DFT results

- monoclinic YSb3Se6 (space group P21/m): HSE06 calculated direct band gap 1.07 eV, calculated electronic band gap E_g with SOC included 0.95 eV